r2SCAN predicts that interstitial N at the metastable form of the coincidence interface of Al-terminated θ-CuAl2(001) with N-terminated WC-type TaN(0001) (1 solute per 1.08 nm², 3:15 surface unit cell match, twist angle 15°, TaN strain 0.1% and -3.7%) (remark: not checked against measurements; an idealized interface, with no sites tried inside the TaN; the clean interface may be only metastable; a lower structure may exist; the fracture surfaces are metastable; the conductor would break within itself first) has an E_seg,FS (interstitial site in bulk CuAl₂, solute on the CuAl₂ fracture surface, negative if favourable) of -0.26 eV.